First-principles data

crystal; system; functional; remark; mean initial-state Zn 1s binding-energy shift (of the 38 bonded to 4 O, relative to the mean of all) [eV]; mean initial-state Zn 1s binding-energy shift (of the 8 bonded to 5 O, relative to the mean of all) [eV]
a-In-Zn-O (cation ratio In:Zn = 1:2); 48 Zn atoms, melt-quench model no. 4, without defects; r2SCAN; "not checked against measurements; a learned potential made the glass"; -0.01; -0.15